DFT results

r2SCAN+U, Reuss's bound at 300 K gives Cu$_3$MgV$_4$O$_{14}$ in P1 a bulk modulus at 300 K (Reuss average, r2SCAN+U) of 66.8 GPa.